* cubic aluminum phosphide: PBEsol volume 20.4 Å³ per atom
* rock-salt indium phosphide, C_P, on 1 of 16 sublattice sites: RPBE (remark: doubtful: it includes the strain energy of another functional's geometry) substitution energy 3.11 eV
* zinc germanium arsenide, thin film exposing the (110) face, thickness ~8 Å, Bi replacing the outermost As atoms: LDA ionization potential 4.54 eV
* ordered Ga₀.₂₅Al₀.₇₅P₀.₂₅As₀.₇₅ (R3m, #160): PBE volume 22.9 Å³ per atom
* MoSi₂C₃ (P3m1, #156), Al_Si (site 2 of 4), on 1 of 16 sublattice sites: PBE substitution energy 0.86 eV
* ordered Hf₀.₇₅Zr₀.₂₅S₂ (P2/m, #10): PBE+D3(BJ) formation energy -1.70 eV per atom
* HfZr₂N₃ (I4/mmm, #139), P_N (next to 1 Hf and 5 Zr), on 1 of 15 sublattice sites: revTPSS density of states within about 0.4 eV of the Fermi level 0.316 states/eV per atom
* FeB-type titanium monosilicide (001) (Pnma, #62), 7.4 Å thick film: rev-vdW-DF2 density of states within about 0.2 eV of the Fermi level 1.038 states/eV per atom
* CoAl₄ (R3̄m, #166), Mn_Co, x_Mn = 25%: PBE density of states within about 0.4 eV of the Fermi level 0.513 states/eV per atom, spin polarisation near the Fermi level -11.86 %, net spin moment of the cell 4.377 μB, largest spin moment on one atom 2.759 μB
* SnGeSi4O12 (C2): MS2 (remark: doubtful: it includes the strain energy of another functional's geometry) energy of mixing from GeSi2O6 and SnSi2O6 in the C2 structure 2.951 meV/atom
* WMoGe2Si2, (100) film, about 8 Å thick (on the ordered crystal's own axes), with Sn for the outermost Ge: PBEsol work function 4.48 eV
* Pt₃Se₄S₂, 2D form: HSE06 (remark: doubtful: it includes the strain energy of another functional's geometry) energy of mixing from PtSe2 and PtS2 as such sheets 4.872 meV/atom
* Li₂CuP (P6₃/mmc, #194), Mg_Li, on 1 of 16 sublattice sites: r²SCAN lattice constant a 4.008 Å, lattice constant c 7.731 Å, mean distance from the doped site to its 11 nearest neighbours 2.694 Å, change in volume per atom 0.617 %
* W₆Re (C2/m, #12), vanadium substituting for W (next to 2 Re and 6 W), x_V = 16.7%: r²SCAN lattice constant a 17.98 Å, lattice constant b 4.425 Å, lattice constant c 2.720 Å, mean distance from the doped site to its 8 nearest neighbours 2.692 Å, change in volume per atom -2.363 %
* PbGeSSe (100) (Pmn2₁, #31), 8.0 Å thick film: HSE06@PBE ionization potential 5.02 eV
* 2H-lead iodide (P3̄m1, #164), 2D form, 4 layers thick: PBE+D3(BJ) calculated band gap 2.27 eV [experimental value: bulk PbI2 (P-3m1): band gap 2.6 eV (300 K)]
* HfZrSn2S4Se4, sheet: PBE (remark: doubtful) work function 5.96 eV
* CoNiB (Ima2), (010) surface, 9.8 Å film: PBEsol density of states within about 0.2 eV of the Fermi level 0.953 states/eV per atom, spin polarisation near the Fermi level -22.49 %, largest spin moment on one atom 1.300 μB
* YRh₂Si₂ (100) (I4/mmm, #139), 4.0 Å thick film: PBEsol work function 4.37 eV
* AgCuIn4 (I422): r²SCAN volume 20.9 Å³ per atom
* HfSSe (C2/m, #12), 2D form, 2 layers thick: r2SCAN+rVV10 electron affinity 5.13 eV
* ordered ZrSi₀.₅Ge₀.₅ (P2₁/m, #11), Nb_Zr (next to 3 Ge and 4 Si), x_Nb = 6.25%: PBE density of states within about 0.4 eV of the Fermi level 0.335 states/eV per atom
* ordered W₀.₄Mo₀.₆ (100) (C2/m, #12), 6.5 Å thick film: PBE density of states within about 0.2 eV of the Fermi level 1.093 states/eV per atom
* La₂Y₂Lu₂O₉ (P3m1, #156): HSE06@PBE calculated widest gap near the Fermi level 5.515 eV, calculated gap between filled and empty levels 5.515 eV